At the r²SCAN level, monoclinic LaScAg2O4 in P2/m (m/n superlattice, m = 1, n = 1) shows a mean distance from La to its 6 nearest neighbours of 2.398 Å and a mean distance from Sc to its 6 nearest neighbours of 2.168 Å.